| crystal | case | method | remark | result |
|---|---|---|---|---|
| Ag_Ir defect 0.3 Å beneath the Al/Ir-terminated (110) surface of IrAl | - | r2SCAN+rVV10 on rescaled rev-vdW-DF2 geometries | the same calculation in rev-vdW-DF2 missed its lab check on pure metals | substitution energy of Ag for Ir relative to bulk Ag and bulk Ir 0.89 eV; segregation energy relative to the equivalent site 4.4 Å below the surface (negative if this site is favored) -1.61 eV |
| pristine RuAl(110) | surface Al atom (bonded to 6 Ru and 3 Al, and to Cl of the adsorbate; level with the adsorbate-free surface's top heavy atom; one of 2 alike) beside reacted Cl2 (split into 2 × Cl (on Al and Ru)), surface coverage 1.00 nm⁻² | r2SCAN ΔSCF on r2SCAN+rVV10 geometries | its lab check passed, but had no case like this; other products may be lower | XPS chemical shift of Al 2p3/2 from the substrate component 0.70 eV; initial-state component of the Al 2p3/2 binding energy shift with respect to the substrate line 0.83 eV; Al 2p3/2 XPS shift due to final-state effects, measured from the substrate's own peak -0.13 eV |
| Si4O5N2/Si(001) interface with a nearby oxygen vacancy | 0.3 Å into the amorphous Si4O5N2 from interface 1, total charge 0, reaction: Si-Si + HF → Si-F + H-Si | DFT (r2SCAN) | one path at one site in one model; the reactants have a lower arrangement; not checked against measurements | forward barrier height 0.33 eV; energy change of the reaction (products minus reactants) -2.36 eV |
| gas-phase reaction Ga(Me-amd)3 + H2O → Ga(OH)(Me-amd)2 + HMe-amd | Me-amd: N,N'-dimethylacetamidinato | ωB97M(2)//PBE0-D3(BJ) | not checked against measurements; the saddle lies below the separated products; the reactants first form a complex; the barrier from the reactants' complex may be much higher | enthalpy of activation at 298 K (one step, relative to separated reactants) -49.4 kJ/mol |
| the reaction H2* + Cl* → HCl* + H* on Si-terminated CoSi2(111) | - | r2SCAN+rVV10//rev-vdW-DF2 | the same calculation in rev-vdW-DF2 missed its lab check | activation energy relative to the separately adsorbed reactants 1.16 eV |
| the gas-phase dissociation NiOI⁺ (rearranged) → NiI + O⁺ | - | ωB97M-V//ωB97X-D3(BJ) | not checked against measurements; the double hybrid and the other functionals disagree; spin-contaminated; lacks the spin-orbit correction | ΔE of dissociation at 0 K 7.45 eV |
| adsorbate-free Ir (111) facet | O atom (in CHO; bonded to C, and to Ir of the surface) of reacted HCHO (split into CHO (on Ir) and H (on Ir)), surface coverage 0.98 nm⁻² | RPBE ΔSCF on r2SCAN+rVV10 geometries | not checked against measurements; other products may be lower | O 1s core-level shift (CLS) from O bound to C in gas-phase HCHO after conversion to the vacuum scale by adding the adsorbate-free surface's work function -3.09 eV |
| Al impurity replacing Hf at the 180° DW on (100) in the polar o-phase (Pca2_1) of Hf0.5Zr0.5O2 | tetragonal distortion pattern retained, polar layers in registry, alternating (001) cation planes, q = -1, defect at fractional coordinates (0, 0, 0) of the nonpolar parent, 51 Å² of wall per defect | LDA on r2SCAN+rVV10 geometries | not checked against measurements; the two domains differ here, though by symmetry they shouldn't; uncorrected for its images' field, which can attract the wall | abs(ΔE) between the two domains 0.031 eV |
| two-atom system of uncharged H and Cu in free space | most stable electronic state found, E = 0 for the dissociated atoms | scalar-relativistic CCSD(T) | not checked against measurements | interatomic potential at 0.6 Å 29.92 eV; interatomic potential at 0.7 Å 16.01 eV; interatomic potential at 0.8 Å 8.111 eV; interatomic potential at 0.9 Å 3.405 eV; interatomic potential at 1 Å 0.566 eV; interatomic potential at 1.1 Å -1.124 eV |
| interstitial H in the near-interface region of a pseudomorphic Al0.25Ga0.75N/GaN(0001) heterostructure | depth 2.5 Å in GaN from interface 2 (N-polar (000-1) GaN/Al0.25Ga0.75N), q = +1: bonded to 1 N, q = -1: bonded to 3 Ga | DFT (r2SCAN) | one site in one model; one charge is only metastable; the same calculation in HSE06 missed its lab check | Fermi level position above the GaN VBM where the stable charge state changes between +1 and 0 3.02 eV |
| fluorite calcium difluoride | interstitial W (W_i) | r2SCAN with HSE06 band edges | a lower state may be missing; a further charge may be stable | lowest stable charge state 0.00 e |
| additional aluminum atom in the amorphous GeO2 matrix | charge +1, Fermi level at the gap centre, ⟨lowest-energy site⟩ averaged over the simulation cells | DD-PBE0 on r2SCAN geometries | not checked against measurements; a learned potential made the glass | solution energy referenced to the isolated Al atom -7.95 eV |
| zinc-blende GeSi | gadolinium incorporated on the germanium sublattice, using elemental reference phases for the atomic chemical potentials | hybrid DFT (HSE06) | not converged with the cell's size; the guest's 4f shell is frozen; not checked against measurements | defect formation energy at mid-gap 2.25 eV; most stable charge state with the Fermi level at midgap -1 e; charge-state +1 formation energy (EF at the VB maximum) 2.23 eV; charge-state 0 formation energy (EF at the VB maximum) 2.48 eV; charge-state -1 formation energy (EF at the VB maximum) 2.79 eV |
| c-indium sesquioxide | Hf-for-In substitution (Hf_In), substitutional on Wyckoff letter d (multiplicity 24), surrounded by 6 oxygen atoms averaging 2.19 Å away | DFT (r2SCAN) | - | Q_Bader(Hf), q = +1 2.71 e |
| 4H-carborundum | interstitial N (N_i), ground-state configuration along the migration path | DFT-PBEsol | a rival form or path lies close; not checked against measurements | relaxation volume ΔV_rel of the 0 charge state 11.2 Å3 |
| amorphous In-Ga-Zn-O (In:Ga:Zn = 4:1:1) | O atom (neighbours In at 2.05 Å (which has 6 O), In at 2.11 Å (6 O), In at 2.15 Å (6 O)), quenched sample no. 4, free of defects, convolved with a 1 eV broadening function, energies calibrated on the observed peak of ZnO | r2SCAN with half a core hole | not checked against measurements; a learned potential made the glass | O K-edge σ_abs at peak 1 of 4 0.76 Mb; O K-edge XANES peak height (absolute cross section, 2nd of 4 peaks) 0.87 Mb; oxygen K-edge X-ray absorption cross section at peak 3 of 4 0.97 Mb; absolute height of the 4th of 4 oxygen K-edge XAS peaks 0.47 Mb |
| NH2/NH-terminated amorphous Si3N4 (4.3 NH2/nm², 4.3 NH/nm²) | reaction N-H* + HfCp(NMe2)3 → N-Hf(C5H5)(NMe2)2* + HNMe2 (HfCp(NMe2)3 = (cyclopentadienyl)tris(dimethylamido)hafnium) at a full inhibitor layer of benzenethiol (bound by PhSH + NH2* → C6H5S* + NH3; 3.4 per nm²), 1.16 nm² surface unit cell, gas-phase pressure of 10 Pa | transition-state theory on ωB97M-V//r2SCAN+rVV10 | not checked against measurements; from a constrained structure, not a true saddle; its edge-sharing tetrahedra may be unusually reactive; one patch of a glass that a learned potential made; the final products' energy is unknown; the slab has a lower form; with estimated vibrations | common logarithm of the net per-site reaction rate in s⁻¹ at 150 °C, competition from other reactions ignored -77.1; common logarithm of the net per-site reaction rate in s⁻¹ at 250 °C, competition from other reactions ignored -63.2; common logarithm of the net per-site reaction rate in s⁻¹ at 350 °C, competition from other reactions ignored -53.7 |
| bromellite (beryllium monoxide) | interstitial Co (Co_i) | DD-RSH-CAM | a lower state may be missing; the guest may have taken a host atom's site; this method missed its lab check on levels | zero-phonon transition energy for hole capture by the q = +1 defect 5.88 eV; E_rel (h⁺ capture at q = +1) 1.64 eV; peak emission energy Eem for hole capture at charge +1 (if radiative) 4.24 eV; spectral width of the emission at T = 300 K (h⁺ capture, initial q = +1) 1.02 eV |
| two-atom system of uncharged Y and Rh in free space | lowest-lying state found, classical elastic scattering, repulsive part of the interaction, Rh initially at rest, vs. Y lab kinetic energy | scalar-relativistic r2SCAN | not checked against measurements | nuclear stopping cross-section Sn(E) at E = 186 eV 412 eV Å²; nuclear stopping cross-section Sn(E) at E = 559 eV 832 eV Å²; nuclear stopping cross-section Sn(E) at E = 1864 eV 1610 eV Å²; nuclear stopping cross-section Sn(E) at E = 5592 eV 2540 eV Å² |
| amorphous InGaZnO4 of low density (5.53 g/cm³) | O atom (bonded to 1 In, 1 Ga and 1 Zn at 1.85 to 2.06 Å), defect-free, quenched sample 8 | r2SCAN with semicore states | such values missed their lab check; a learned potential made the glass | nuclear quadrupole coupling constant C_Q of ¹⁷O 4.99 MHz |
| amorphous HfO2 with 6.7 OH/nm² | reaction [C6H5S]* + HfCp(NMe2)3 → NMe2* + [C6H5S]Hf(C5H5)(NMe2)2 (HfCp(NMe2)3 = (cyclopentadienyl)tris(dimethylamido)hafnium) at a full inhibitor layer of benzenethiol (bound by PhSH + OH* → C6H5S* + H2O; 4.2 per nm²), less one molecule per cell,, A = 1.19 nm² per cell | optB88-vdW//r2SCAN+rVV10 | not checked against measurements; one patch of a glass that a learned potential made | ΔEr for forming the adsorbed products from the non-interacting reactants -0.87 eV; energy of the separated products relative to the separated reactants 0.00 eV |
| F on O's site in amorphous Ga2O3 | at an O site originally bonded to Ga at 1.90 Å, Ga at 1.90 Å, Ga at 1.98 Å | HISS | a learned potential made the glass; not checked against measurements; one site in one model | O vacancy filling energy relative to ½F2 (q = 0 empty, q = +1 filled, EF at the CBM, negative if exothermic) -3.55 eV; O vacancy filling energy relative to ½F2 (q = +2 empty, q = +1 filled, EF at the CBM, negative if exothermic) -5.63 eV |
| additional lithium atom in the amorphous La2O3 matrix | charge +1, Fermi level at the gap centre, ⟨lowest-energy site⟩ averaged over the simulation cells | HSE06 on r2SCAN geometries | not checked against measurements; a learned potential made the glass; the glass settled further in some cells | solution energy referenced to the isolated Li atom -3.57 eV |
| adsorbate-free Pd (111) facet | surface Pd atom (bonded to 9 Pd, and to N of the adsorbate; 0.1 Å above the adsorbate-free surface's top heavy atom; one of 2 alike) beside the adsorbed product of the step SiMe3(NMe2) → SiMe3* + NMe2*, surface coverage 0.95 nm⁻² | r2SCAN+rVV10 | the product may have lower forms | shortest Pd–Pd bond length 2.72 Å; longest Pd–Pd bond 2.88 Å; substrate–adsorbate bond distance d(Pd–N) 2.09 Å |